TiSi<sub>2</sub> (space group Cmcm, No. 63), Al<sub>i</sub> migration, a < c < b / r²SCAN / magnetic moment of Al (in the lowest state) 0 μB / relaxation volume (in the lowest state) 22.3 Å³ / shortest Al-Si distance (in the lowest state) 2.37 Å / shortest Al-Ti distance (in the lowest state) 2.55 Å
bare W(100) slab, one impact of a neutral 25 eV He atom, normal incidence, impact line 0.90 Å from a top W atom and 1.31 Å from another W atom 1.5 Å below the top, slab at 0 K / r²SCAN (remark: not checked against measurements; one trajectory, not a mean) / lasting energy change (of the relaxed slab holding the He and whatever left it, at rest, over the untouched slab and the free projectile) 6.23 eV
oxygen vacancy near the a-La<sub>2</sub>O<sub>3</sub>/a-HfO<sub>2</sub> interface, 0.5 Å into the amorphous HfO2 from interface 1, total charge +1, reaction: H in the O vacancy → the vacancy + H on a nearby anion / r²SCAN + transition-state theory with a kT/h prefactor (remark: one path at one site in one model; not checked against measurements) / log10 of the zero-point-corrected forward rate per second (at 125 °C) -22.8 / log10 of the zero-point-corrected forward rate per second (at 400 °C) -8.0
bare β-Si3N4(0001), N atom (bonded to 2 C and Ta, and to Si of the surface; N-C 1.49 to 1.50 Å, N-Ta 2.38 Å, N-surface Si 1.85 Å) of intact adsorbed Ta(NMe2)5, coverage 0.67 per nm² / r²SCAN+rVV10 (remark: the surface is metastable, as it has a lower form; at best metastable, as a reacted form is lower) / height above the adsorbate-free surface's top heavy atom 1.5 Å
GaN (P63mc) with Hf on 6.25% of the Ga sites (2.7×10²¹ cm⁻³), periodic array of neutral dopants, at the undoped r2SCAN lattice, no spin-orbit coupling / TASK on r²SCAN geometries (remark: the same calculation in HSE06 missed its lab check) / optical effective mass along c (undoped host with as many electrons in rigid bands) 0.557 m_e / optical effective mass perpendicular to c (undoped host with as many electrons in rigid bands) 0.629 m_e
GaN, W interstitial (W<sub>i</sub>), charge 0, atom: N with 4 Ga at 1.95 to 1.96 Å, 4.2 Å from the defect / PBEsol ΔSCF on r²SCAN geometries (remark: such values missed their lab check; metastable, as the same atoms form a lower defect) / core-level N 1s binding-energy shift (relative to the perfect crystal) 0.14 eV
a perfect crystal of hcp Ru, pulled normal to (30-31) at 0 K with the lateral lattice held and no shear, in its smallest cell, which allows no slip, tension positive / r²SCAN / normal stress (at 0% strain) -0.1 GPa / normal stress (at 3% strain) 16.2 GPa / normal stress (at 6% strain) 28.4 GPa / normal stress (at 9% strain) 37.2 GPa / normal stress (at 12% strain) 43.4 GPa / normal stress (at 15% strain) 47.3 GPa
cyclo[C(CH<sub>2</sub>CO)CHCHCHCH]* fragmentation to cyclo[C(CH<sub>2</sub>)CHCHCHCH]* + CO* on the (100) surface of iridium / r²SCAN+rVV10//rev-vdW-DF2 (remark: the same calculation in rev-vdW-DF2 missed its lab check) / activation barrier from the adsorbed reactant 0.85 eV